Simulation summary

Within GGA-PBEsol, CdSiCS(11-20) in P3m1 (5.0 Å slab) is found to have a surface energy γ of 0.85 J m⁻².